Calculated properties

When tetragonal IrRhNi (I4mm) is calculated with DFT-r2SCAN, the absorption of a small sphere in water (400 to 700 nm) is 7.8 μm²/μm³ and the absorption of a small sphere in water (700 to 1350 nm) is 1.7 μm²/μm³.

We ran DFT-r2SCAN on tetragonal GaZnAg (I4mm) and found that its absorption of a small sphere in water (400 to 700 nm) is 9.1 μm²/μm³ and its absorption of a small sphere in water (700 to 1350 nm) is 2.5 μm²/μm³.

We ran DFT-r2SCAN on monoclinic In3Pt2Ca2 (C2/m) and found that its absorption of a small sphere in water (400 to 700 nm) is 23 μm²/μm³ and its absorption of a small sphere in water (700 to 1350 nm) is 5.3 μm²/μm³.

When tetragonal Ag4YLa3 (P4/mmm) is calculated with DFT-r2SCAN, the absorption of a small sphere in water (400 to 700 nm) is 28 μm²/μm³ and the absorption of a small sphere in water (700 to 1350 nm) is 7.4 μm²/μm³.